| crystal | space group | case | theory | result |
|---|---|---|---|---|
| Mg2HfO4 | #12 | - | r²SCAN | shear modulus of elasticity 65 GPa; elastic modulus 169 GPa |
| Sc4SbTe4 | #12 | - | r2SCAN+rVV10 | magnetic moment per atom 0.00 Bohr magnetons per atom |
| CaCd3Se4(103) slab | #121 | - | r2SCAN+rVV10 | surface energy σ 0.56 J/m² |
| Tl2VF5 | #123 | - | r²SCAN | magnetic moment per atom 0.00 Bohr magnetons per atom |
| CaAu3Si | P4/nmm | - | r²SCAN | ρ 10.74 g cm⁻³; decomposition energy ΔEd (compound minus competing phases) 5 meV per atom; E_coh 3.96 eV per atom; DOS at the Fermi level 0.41 per eV per atom |
| Sr3MoN4(001) slab | #15 | - | r²SCAN | VBM depth below vacuum 2.99 eV |
| Na2PbO2 | Pbcn | (100) surface | r2SCAN+rVV10 | VBM depth below vacuum 4.57 eV |
| MgGeTeO6 | #163 | - | DD-r2SCANH with spin-orbit coupling | computed band gap 6.30 eV |